With DFT (r2SCAN), we obtain for tetragonal Y<sub>2</sub>IrAl<sub>4</sub>Ge<sub>2</sub> in I4/mmm, #139 an Im ε<sub>inter</sub> at ħω = 0.5 eV of 20, an Im ε<sub>inter</sub> at ħω = 0.75 eV of 19, an Im ε<sub>inter</sub> at ħω = 1 eV of 22, an Im ε<sub>inter</sub> at ħω = 1.25 eV of 19, an Im ε<sub>inter</sub> at ħω = 1.5 eV of 20 and an Im ε<sub>inter</sub> at ħω = 2 eV of 14.

With DFT (r2SCAN), we obtain for monoclinic Pt<sub>8</sub>Si<sub>2</sub>B in C2/m, #12 an Im ε<sub>inter</sub> at ħω = 3 eV of 12 and an Im ε<sub>inter</sub> at ħω = 5 eV of 7.0.